Computed values

Crystal; Space group; Case; Method; Remark; Result
dissociative electron capture by gaseous Si(SiH₃)F to form the SiF⁻ anion and neutral SiH₃; -; -; ωB97M-V//ωB97X-D3(BJ); not checked against measurements; reaction threshold energy from thermochemistry at 0 K 1.70 eV
polar orthorhombic (Pca21) Hf0.5Zr0.5O2 with La on 6.25% of the cation sites, Ge on 3.12% of the cation sites and compensating vacancies on 1.56% of the O sites; -; stress-free, one quasi-random Zr15Hf14La2GeO63 cell; r2SCAN+rVV10; -; "mean Z* of La 4.31 e; mean Z* of Hf 5.21 e; mean Z* of Zr 5.31 e; mean Z* of Ge 3.87 e; mean Z* of O -2.62 e"
Si2N2O; Cmc21; C on N's site next to a vacancy of N, charge +3, spin 1/2, about C1 symmetry, nucleus: Si with 1 O at 1.56 Å, 1 N at 1.64 Å and 1 C at 1.75 Å, 1.75 Å from the atom with the most spin; DD-PBE0 on HSE06 geometries; -; spin density integrated over the atom's Voronoi cell 0.018 electrons
a-In-Al-Zn-O with an In:Al:Zn atomic ratio of 1:1:1; -; -; DFT (r2SCAN); "a learned potential made the glass; not checked against measurements"; "share of In atoms that are 4-coordinate 8 %; share of In atoms that are 5-coordinate 52 %; share of In atoms that are 6-coordinate 39 %"